Calculated properties

gas-phase reaction SnMe3(O2CH) → SnMe3 + O2CH by CCSD(T)//PBE0-D3(BJ) (remark: not checked against measurements; a large T1 diagnostic; the program warned about an electronic state) -> BDE at 298 K 421.5 kJ mol⁻¹
gas-phase reaction GeCl3(O2CH) → GeCl3 + O2CH by CCSD(T)//PBE0-D3(BJ) (remark: not checked against measurements; a large T1 diagnostic; the program warned about an electronic state) -> BDE at 298 K 385.3 kJ mol⁻¹